Within PBEsol+SOC, GdNbO4 [C2/c] (remark: doubtful) is found to have a largest spin moment on one atom of 6.742 μB and a largest orbital moment on one atom, in size of 0.015 μB. A neutral zinc-site vacancy (V_Zn) (next to 2 Pd and 10 Zn) in cubic PdZn₇ [Fm3̄m] (simulation box of 32 atoms) was studied in HSEsol, where its density of states within about 0.4 eV of the Fermi level equals 0.204 states/eV per atom. Within HSE06, phosphorus replacing sulfur (P_S) (5-fold site) in orthorhombic Mn₂S₄Sn [Cmmm] (substitution level 1/16) is found to have a calculated widest gap near the Fermi level of 0.912 eV and a calculated gap between filled and empty levels of 0.000 eV. Within r2SCAN, the (010) surface of Sc6GeTe5 [C2/m] (6.1 Å film) is found to have a density of states within about 0.2 eV of the Fermi level of 0.566 states/eV per atom. A neutral arsenic-site vacancy (V_As) (site 3 of 5) in triclinic As₅GaIn₇P₃ [P1] (supercell size: 32 atoms, reference: pure elements) was studied in OFR2 (remark: doubtful: it includes the strain energy of another functional's geometry), where its formation energy equals 2.7 eV. CaAg2GaS4 [I-42m] was studied in HISS, where its calculated band gap equals 0.0 eV. a monoclinic GaPt₂Zr₂(010) slab [C2/c] (11.2 Å thin film) was studied in r2SCAN+SOC, where its work function equals 3.8 eV. Within r2SCAN, an orthorhombic AgCu₅(010) slab [Amm2] (6.6 Å thin film) is found to have a surface energy of 1.5 J/m².